formula & system & functional & remark & result \\
\hline
gas-phase reaction Ta(N(CH3)2)5 → TaH(N(CH3)2)4 + CH3NCH2 & - & transition-state theory on PBE0-D3(BJ) with Lindemann falloff & the same calculation in ωB97M-V missed its lab check on main-group rates; the saddle lies below the separated products & log10(k/s⁻¹) at 300 °C and 100 Pa N₂ -1.5 \\
SiI2 adsorbed on Si-terminated ZrSi2(021) (axes c < a < b) & - & r²SCAN+rVV10//rev-vdW-DF2 & the same calculation in rev-vdW-DF2 missed its lab check on binding energies & ΔG_ads (harmonic approximation, 200 °C, 10 Pa) -1.45 eV; ΔG_ads (harmonic approximation, 300 °C, 10 Pa) -1.19 eV; ΔG_ads (harmonic approximation, 400 °C, 10 Pa) -0.92 eV \\
amorphous Ga-Zn-O with Ga:Zn = 5:1 & O atom (bonded to 3 Ga and 1 Zn; 4.00 Å from the defect) at interstitial H (charge +1; as a hydroxyl; nearest metals Ga at 2.5 Å, Zn at 2.6 Å, Ga at 2.8 Å, Ga at 3.4 Å and Zn at 3.5 Å) & r2SCAN & such values missed their lab check; a learned potential made the glass; includes a lasting rearrangement of the glass & NQCC C_Q for ¹⁷O -1.78 MHz; asymmetry parameter η of the electric field gradient tensor 0.54 \\
amorphous In-Ga-Zn oxide (In:Ga:Zn = 2:1:1) & Zn atom (bonded to 5 O at 1.93 to 2.45 Å), defect-free, quenched sample 4 & HSE06 on r²SCAN geometries & such values missed their lab check; a learned potential made the glass & zinc-67 quadrupolar coupling C_Q -21.8 MHz \\
ionizing electron–BH₂(PH₃) collision producing BH₂ + PH₃⁺ + 2e in the gas phase & - & CCSD(T)//ωB97X-D3(BJ) & not checked against measurements & thermodynamic threshold (T = 0 K) 11.27 eV \\
amorphous In-Ga-Zn oxide (In:Ga:Zn = 2:2:1) & Ga atom (bonded to 4 O at 1.84 to 1.87 Å), defect-free, quenched sample 4 & r2SCAN & such values missed their lab check; a learned potential made the glass & ⁷¹Ga quadrupolar coupling constant C_Q -9.9 MHz; asymmetry parameter η of the electric field gradient tensor 0.57 \\
CH₂NCH on the Al/Co-terminated (110) surface of CoAl & - & optB88-vdW//rev-vdW-DF2 & the same calculation in rev-vdW-DF2 missed its lab check & E_f [CH₄(g)/NH₃(g)/H₂(g) reference] 2.34 eV \\
gaseous YCl2 & name: yttrium dichloride & ωB97M-V//ωB97X-D3(BJ) & not checked against measurements & vertical IE 6.65 eV; AIE 6.56 eV; vertical EA 1.42 eV; adiabatic electron affinity Eea 1.59 eV; E(neutral) − E(anion) at the anion's equilibrium geometry 1.71 eV \\
gaseous SeHMe & name: hydrido(methyl)selenium & ωB97M-V//ωB97X-D3(BJ) & the ion is at best metastable & C 2p character of the excess-electron orbital in the fragmented anion 95 %; spatial extent (rms radius) of the excess-electron orbital in the fragmented anion 1.3 angstrom \\
amorphous In-Zn-O with In:Zn = 5:1 & In atom (bonded to 5 O; 2.68 Å from the defect) at interstitial H (charge -1; as H on metal; nearest metals In at 1.8 Å, In at 2.6 Å, In at 2.7 Å, In at 3.0 Å and In at 3.1 Å) & LAK on r²SCAN geometries & such values missed their lab check, which had only other elements; a learned potential made the glass; usually not the lowest form at this charge & ¹¹⁵In quadrupolar coupling constant C_Q 303 MHz \\
Si DB with three O nearest neighbours near the interface of SiO₂/4H-SiC, polar faces & 4.6 Å into the amorphous SiO2 from interface 1, the Si face, (0001), of 4H-SiC against SiO2, total charge 0, reaction: Si• + NH3 → Si-NH2 + H & r²SCAN+rVV10 & one path at one site in one model; the bonds that change differ from those named; not checked against measurements & ETS relative to neutral DB + NH₃(g) 0.04 eV; formation energy of the final state from the neutral dangling bond and gas-phase NH₃ -0.37 eV \\
the gas-phase reaction AlMe3(NCMe) → AlMe3 + MeCN & NCMe: acetonitrile & CCSD(T)//PBE0-D3(BJ) & - & BDE_298 70.6 kJ/mol \\
reaction Ru(Me-amd)* + H* → Ru* + HMe-amd* on Ru(10-15) & HMe-amd: N,N'-dimethylacetamidine, Me-amd: N,N'-dimethylacetamidinate & r²SCAN+rVV10//rev-vdW-DF2 & this method puts whole depositions too far uphill & ΔE of reaction with adsorbates at infinite separation 0.32 eV \\
pristine TiN(100) & MoF6 adsorbed on a full inhibitor layer of butanal (bound by butanal → C4H7O* + ½ H2; 5.6 per nm²), supercell area of 1.78 nm² & transition-state theory on optB88-vdW//r²SCAN+rVV10 & not checked against measurements; it binds more strongly between the inhibitors; the adsorbed precursor is ionized, so this holds only at about one per cell; with estimated vibrations & Arrhenius desorption activation energy of the intact molecule at 400 °C 1.23 eV; log10 of the first-order rate constant for molecular desorption in s⁻¹ at 250 °C 3.4; log10 of the first-order rate constant for molecular desorption in s⁻¹ at 400 °C 6.1; log10 of the first-order rate constant for molecular desorption in s⁻¹ at 550 °C 7.8 \\
wurtzite AlN with Mg on 25% of the cation sites and Ta on 12.5% of the cation sites & (0001) film at -2% biaxial strain, one quasi-random Al30Mg12Ta6N48 cell & r²SCAN+rVV10 & this method missed its lab check & ε∞ perpendicular to c 4.74; high-frequency dielectric constant parallel to the c axis 5.09 \\
CC(O)CHC(C)O adsorbed on Mo(111) & - & r²SCAN+rVV10//rev-vdW-DF2 & the same calculation in rev-vdW-DF2 missed its lab check & E_f [CH₄(g)/H₂O(g)/H₂(g) reference] 5.00 eV \\